compound	space group	system	functional	average nearest-neighbor distance ⟨d_NN⟩ [Å]	film thickness t from the outermost nuclear positions [Å]	shortest interatomic distance [Å]
CoPtNi3Al3	P4mm	(110) surface, 10.0 Å film	r²SCAN	2.410	8.297	2.314
SnIrU	P-62m, No. 189	(10-10)-oriented surface, t_film = 18.9 Å	GGA-PBEsol	2.771	17.24	2.671
Fe (elemental iron)	Fm-3m, No. 225	(001)-oriented surface, t_film = 3.4 Å	GGA-PBEsol	2.422	1.881	2.422
pilsenite (Bi4Te3)	R-3m, No. 166	(11-20)-oriented surface, t_film = 9.0 Å	GGA-PBEsol	2.961	6.466	2.868
CaSr2O3	P-3m1, No. 164	(10-10)-oriented surface, t_film = 12.3 Å	HSE06	2.337	11.00	2.162
LiYF4	I41/a	(001) surface, 8.0 Å film	HSE06	1.965	7.199	1.886
Ga3AgBa	I4mm, No. 107	(100)-oriented surface, t_film = 4.5 Å	r²SCAN	2.781	2.719	2.558
monoclinic Bi2Rh	-	(010)-oriented surface, t_film = 3.4 Å	r²SCAN	2.606	2.738	2.580
Pd3Mo	R-3m, No. 166	(11-20)-oriented surface, t_film = 11.0 Å	r²SCAN	2.627	9.600	2.418
V3PO7	R3m	(11-20) surface, 12.0 Å film	HSE06	1.720	11.30	1.512
Ni2ZrSi2	I4/mmm, No. 139	(100)-oriented surface, t_film = 7.5 Å	r²SCAN	2.339	6.009	2.216
Fe2NiSe4	C2/m, No. 12	(001)-oriented surface, t_film = 10.4 Å	GGA-PBEsol	2.305	9.957	2.215